Calculated properties

With r2SCAN on HSE06 geometries, we obtain for Cu on Ga's site in zinc-blende GaP (space group F-43m) (charge -1, spin 1/2, about C1 symmetry, nucleus: P with 4 Ga at 2.36 to 2.39 Å, 5.93 Å from the atom with the most spin) (remark: the isotropic part lacks core polarization) a ³¹P isotropic hyperfine interaction a_iso of 35.7 MHz and an axial hyperfine parameter b of phosphorus-31 (with A∥ = a + 2b) of 13.2 MHz.